First-principles data

When the reaction SiH2(g) + Cl* → SiH2Cl* (insertion in a surface bond) at a surface Ge atom on Cl-covered Ge(001)-2×1 (2.56 nm² cell) is calculated with HSE06-D3(BJ)//r2SCAN+rVV10 with a ωB97M-V cluster correction (remark: not checked against measurements; a barrierless path may exist; a lower path may exist; other bonds change too), the activation energy relative to the initial point of the path is 1.32 eV and the activation energy of the reverse reaction is 2.51 eV.
We ran HSE06 ΔSCF on r2SCAN geometries on a defect pair of an aluminum atom occupying a lanthanum lattice site and an aluminum atom occupying a lanthanum lattice site in A-type lanthanum oxide (charge 0, atom: Al with 4 O at 1.77 to 1.86 Å and 1 Al at 2.65 Å, part of the defect) (remark: such values missed their lab check, which had only other elements) and found that its Al 2p BE shift referenced to the aluminum-on-lanthanum defect with charge 0 is 0.39 eV.
We ran harmonic transition-state theory on RPBE//rev-vdW-DF2 on the reaction HCHO* → HCO* + H* on Mo(110) precovered with 6.2 Br per nm² (1.12 nm² cell) and found that its log₁₀ of the forward rate constant k_f (s⁻¹) at 200 °C is 10.6, its log₁₀ of the forward rate constant k_f (s⁻¹) at 300 °C is 11.1, its log₁₀ of the forward rate constant k_f (s⁻¹) at 400 °C is 11.4 and its log10 of the reverse rate constant in s⁻¹ at 300 °C, per site at unit coverages is 5.0.
When the reaction Ir(acac)2* → Ir(CH3C(O)CHC(CH2)O)(acac)* + H* on Ir(100) (acac: acetylacetonate) is calculated with r2SCAN+rVV10//rev-vdW-DF2 (remark: this method puts whole depositions too far uphill), the surface reaction energy ΔE, each adsorbate in its own cell is -0.89 eV.
We ran harmonic transition-state theory on RPBE//rev-vdW-DF2 on the elementary step SiF3* → SiF2* + F* on the Si-terminated (210) surface of HfSi (cell with b < c < a) and found that its log₁₀ of the forward rate constant k_f (s⁻¹) at 200 °C is 10.5, its log₁₀ of the forward rate constant k_f (s⁻¹) at 300 °C is 10.9, its log₁₀ of the forward rate constant k_f (s⁻¹) at 400 °C is 11.3 and its log10 of the reverse rate constant in s⁻¹ at 300 °C, per site at unit coverages is 9.6.
We ran r2SCAN+rVV10 on the band of the Zn-S stretch of SH bonded to Hf and Zn (mixed with the antisymmetric Hf-Cl stretch of Cl bonded to Hf; 2 modes per cell) at the reacting site after the step S-H* + HfCl4 → S-HfCl3* + HCl on zinc-blende ZnS(110), with one H2S for each top Zn, a third of them split into SH and H (1.2 nm² cell) (remark: not checked against measurements; the product may have lower forms) and found that its per-cell infrared absorption intensity for light polarized normal to the surface is 32 km/mol.
We ran r²SCAN on a defect pair of a tantalum atom occupying a hafnium lattice site and a lanthanum atom occupying a hafnium lattice site in monoclinic hafnium oxide (lowest-energy configuration for each charge state) (remark: not checked against measurements) and found that its relaxation volume at charge +1, Fermi level at the top of the valence band is 10.4 Å^3 and its relaxation volume for q = +1, E_F at the CBM is 11.2 Å^3.
We ran DD-PBE0 on r2SCAN geometries on an Mo atom inserted into amorphous Ge2As3Se5 (charge q = +3, E_F − E_VBM = E_g/2, mean of the per-cell minimum-energy sites) (remark: not checked against measurements; a learned potential made the glass; the guest binds to a flaw of the glass in some cells) and found that its solution energy relative to a free Mo atom is -3.75 eV.
We ran HSE06-D3(BJ)//r2SCAN+rVV10 on the etch step *AsH2 + *AsH → *As + AsH3(g) (AsH3 forming from AsH2 and a neighbouring AsH; once the site has reacted with 3 HCl) on bare In0.5Ga0.5As(110) (1.46 nm² cell) (remark: not checked against measurements; a higher saddle may lie on the way; the alloy is an ordered stand-in; the initial surface may have a lower form; the product's form varies between like surfaces; the saddle covers only a later part of the step; the saddle covers only part of the step) and found that its ΔE‡_rev (adsorbed products → TS) is 0.63 eV.
We ran r2SCAN+rVV10 on a ZrS2-supported PtSSe layer (S-Pt-Se bottom to top) under the AbC AcB → AbC BaC sliding transition (stacking listed bottom to top, anions in uppercase, layers strained to a common in-plane lattice constant) (remark: not checked against measurements) and found that its a is 3.640 Å, its ZrS2 layer biaxial strain is -1.01 %, its (a − a_0)/a_0 of the PtSSe (S-Pt-Se from the bottom) layer under biaxial strain is 0.92 %, its absolute value of the vacuum potential step across an isolated PtSSe layer held at this lattice is 0.736 V, its change in the electrostatic potential offset (upper vacuum plateau minus lower) is -116.6 mV and its 2D ferroelectric polarization (half the magnitude of the out-of-plane dipole change per area on switching) is 0.516 pC/m.
We ran ωB97M-V/C-PCM//B3LYP-D4 on the aqueous cleavage of the Si-N bond of Si(NH2)F2-NHSiH3 (a cluster model of silicon nitride) by HF with H3PO4 (3 further explicit waters, etchant at 1 mol/L, its parts already together, associative path) (remark: this method missed its lab check) and found that its Gibbs free energy of the reactant complex relative to the separated reactants at 25 °C is 39.1 kJ/mol, its free-energy difference at 25 °C (first intermediate, an adduct, minus separated reactants) is -29.7 kJ/mol, its ΔG‡ of TS2 measured from the separated reactants at 25 °C (Si–F formation with 2 H transfers) is 9.6 kJ/mol, its G(INT2, adduct) − G(separated reactants) at 25 °C is -30.9 kJ/mol, its Gibbs free energy change at 25 °C from the separated reactants to the third transition state (2 H transfers) is -17.0 kJ/mol and its Gibbs energy of the third reaction intermediate (adduct) minus the summed Gibbs energies of the individual reactants at 25 °C is -92.7 kJ/mol.
We ran r2SCAN + T-matrix and Boltzmann transport on Mg on Si's site in zinc-blende GeSi in F-43m (ordered model, neutral, 2 unpaired electrons) (remark: this method missed its lab check; leaves out scattering by the defect's spin or reorientation; the change in the bonds probably reaches beyond the atoms calculated; rough, as its electronic state depends on the k-points; the real, disordered material conducts heat much less well; sensitive to a small gap between the defect's levels) and found that its 300 K lattice thermal conductivity at a defect density of 1E17 cm-3 is 127 W m⁻¹ K⁻¹, its phonon heat conductivity for 1 × 10¹⁸ defects per cubic centimetre at 300 K is 120 W m⁻¹ K⁻¹, its κ_ph (T = 300 K, n_def = 1 × 10¹⁹ cm⁻³) is 90.7 W m⁻¹ K⁻¹, its 300 K lattice thermal conductivity at a defect density of 1E20 cm-3 is 41.6 W m⁻¹ K⁻¹ and its lattice thermal conductivity at 300 K for a defect concentration of 1 × 10²¹ cm⁻³ is 14.0 W m⁻¹ K⁻¹.
We ran r2SCAN+rVV10 on rocksalt-structured GaN with 12.5% of its cation sites taken by Mg and 4.17% by W (cell and ions relaxed to zero stress, single Ga40Mg6W2N48 SQS cell) (remark: this method missed its lab check) and found that its energy above the wurtzite phase is 620.9 meV per formula unit.
We ran LAK on r2SCAN geometries on an O atom (bonded to 2 In and 2 Ga; 3.46 Å from the defect) at interstitial H (charge -1; as a hydroxyl; nearest metals Ga at 2.7 Å, Ga at 2.7 Å, In at 2.8 Å, In at 2.8 Å and Ga at 3.2 Å) in amorphous In-Ga oxide (In:Ga = 3:1) (remark: such values missed their lab check; a learned potential made the glass; metals trap two of the electrons, and in HSE06 such forms are almost never as stable as charge +1; includes a lasting rearrangement of the glass) and found that its oxygen-17 quadrupolar coupling C_Q is -2.92 MHz.
We ran HSE06 (relaxed in HSE06) on interstitial H in amorphous In-Sc-O with an In/Sc atomic ratio of 5/1 (remark: a learned potential made the glass; not checked against measurements) and found that its site-to-site standard deviation of the minimum single-hop proton migration barrier to another O, q = +1 is 0.26 eV.
When the gas-phase dissociative ionization e⁻ + Mn(OH)(Me-amd) → Mn(Me-amd) + OH⁺ + 2 e⁻ (Me-amd: N,N'-dimethylacetamidinato) is calculated with PBE0-D3(BJ)//ωB97X-D3(BJ) (remark: not checked against measurements), the thermodynamic threshold (T = 0 K) is 17.24 eV.
We ran r2SCAN with HSE06 band edges on a chlorine interstitial in ScAl7N8 in Cm, No. 8 (atomically ordered alloy, growth limit most favourable to defect formation, chlorine chemical potential of -2.15 eV measured from the element) (remark: a lower state may be missing; not converged with the cell's size; the host itself is unstable; the chemical potentials are unsure; not checked against measurements) and found that its energy of formation for net charge +1 with the electron chemical potential at the VBM is 4.47 eV and its energy of formation for net charge -2 with the electron chemical potential at the VBM is 16.60 eV.
We ran RPBE//r2SCAN+rVV10 on 4H-SiC(0001) (top Si atoms each bonded to one H) after replacing 1.0 H/nm² with Br (surface unit cell of 0.98 nm²) (remark: on the hexagonally stacked one of this polytype's two terraces; r2SCAN+rVV10 missed its lab check on level shifts) and found that its change in vacuum level on surface modification, aligned to the potential in the slab interior is 0.13 eV.
We ran rev-vdW-DF2 on the reaction RhF6(g) + 2 Al(CH3)2Cl(g) + 3 H2(g) → RhAl(s) + Al(CH3)Cl2(g) + 3 CH3(g) + 6 HF(g) (remark: this method missed its lab check, putting depositions too far uphill) and found that its ΔE_rxn (electronic) is -3.87 eV, its Gibbs free energy change at 200 °C for gaseous reactants and products each at 1 bar is -6.49 eV, its Gibbs free energy change at 300 °C for gaseous reactants and products each at 1 bar is -7.06 eV and its Gibbs free energy change at 400 °C for gaseous reactants and products each at 1 bar is -7.62 eV.
We ran HSE06 on r2SCAN geometries on GaSb (F-43m) with Cd on 6.25% of the Ga sites (1.1×10²¹ cm⁻³) (periodic array of neutral dopants, at the undoped r2SCAN+rVV10 lattice, no spin-orbit coupling) (remark: not checked against measurements) and found that its impurity potential seen by holes 0.32 eV from E_V at a crystal momentum transfer of 0.73 Å⁻¹ (rms matrix element × V_cell) is 100 eV Å³.
We ran HSE06 ΔSCF on r2SCAN+rVV10 geometries on a C atom (bonded to 3 H and C; C-C 1.48 Å) of intact adsorbed acetylacetone (enol) on AlN(0001), with three F for every four top Al atoms (coverage 1.00 per nm²) (remark: its lab check passed, but had no case like this; the slab has an unscreened polarization field; the slab's own field lowers the top's lines by roughly 0.55 eV against the substrate's; a bond of the surface opens) and found that its C 1s core-level binding energy (CLBE, from the surface's pre-adsorption vacuum level, aligned to one measured peak) is 291.30 eV.
When atomic silicon adsorbed on the (111) surface of Cu (copper) in Fm-3m, No. 225 (non-reconstructed A-stepped (557) surface (close-packed ledges, square microfacets, terraces 12.4 Å across), 7.6 Å of ledge per Si, central terrace site with CN = 4 to terrace Cu) is calculated with GGA-PBEsol (remark: not checked against measurements), the ΔE vs. lowest-energy terrace site is 0.04 eV.
We ran r²SCAN on a Ga atom (bonded to 5 O; to 4 O without the defect; 3.01 Å from the defect) at an O vacancy (charge +2; the missing O was bonded to 2 In, 1 Ga and 1 Zn; nearest metals Ga at 2.1 Å, Zn at 2.4 Å, In at 2.4 Å, In at 2.7 Å and Ga at 3.0 Å) in a-In–Ga–Zn–O with cation ratio In:Ga:Zn = 2:1:2 (remark: not checked against measurements; a learned potential made the glass; includes a lasting rearrangement of the glass; without the cell's charged background, about 0.2 eV higher per unit of positive charge; with the core hole its sign may differ) and found that its initial-state gallium 1s core-electron binding energy minus its mean value in the film without defects is 0.15 eV and its initial-state contribution to the Ga 1s binding energy shift, referenced to the same atom with no defect present is 0.02 eV.
We ran r²SCAN on an O atom (bonded to 2 Ga and 1 Zn at 1.87 to 1.97 Å) in amorphous Ga-Zn mixed oxide with a molar Ga-to-Zn ratio of 5:1 (pristine structure from quench run 3) (remark: such values missed their lab check; a learned potential made the glass) and found that its oxygen-17 quadrupolar coupling C_Q is 5.83 MHz and its EFG asymmetry parameter η is 0.34.